amorphous InGaZnO4 quenched at 270 K/ps, O atom (bonded to 1 In and 3 Zn; to 1 In and 2 Zn without the defect; 2.60 Å from the defect) at interstitial H (charge -1; as a hydroxyl; nearest metals Ga at 2.5 Å, In at 2.7 Å, Zn at 3.0 Å, In at 3.4 Å and In at 3.5 Å); HSE06 on r2SCAN geometries (remark: such values missed their lab check; a learned potential made the glass; it may ionize in a larger cell; metals trap two of the electrons, and in HSE06 such forms are almost never as stable as charge +1); ¹⁷O quadrupole coupling constant (C_Q) 3.59 MHz